First-principles data

HSE06 hybrid DFT gives ordered Al0.5In0.5P0.75Sb0.25 in Pmm2, no. 25 a cell volume per atom of 25 A^3/atom.
BEEF-vdW gives HfScSi in Ima2 a cell volume per atom of 19 A^3/atom.
HISS+SOC predicts that Cs2AgAuTiS4 in C222, no. 21 has a cell volume per atom of 28 A^3/atom.
r²SCAN+SOC predicts that Mg2LaZnP3 in P63/mmc, no. 194 has a cell volume per atom of 23 A^3/atom.